Calculated properties

HSE06 gives a (010)-oriented surface of Ag2SnSe2Te in Cmc2_1 (film 7.5 angstroms in thickness) a theoretical direct band gap of 1.516 eV.

HSE06 predicts that the (010) surface of K2ThAu2Te4 in C2/m (9.1 Å film) has a theoretical direct band gap of 1.548 eV.

PBEsol predicts that a neutral Hf vacancy in Hf2Ti2C3N in R-3m (32-atom supercell) has a DOS within ~0.4 eV of EF of 0.276 states/eV per atom.

HSE06 predicts that a (001)-oriented surface of CrPd4 in I4/m (film 5.8 angstroms in thickness) (remark: not the ground state) has a magnetic moment per atom of 0.7 μB per atom.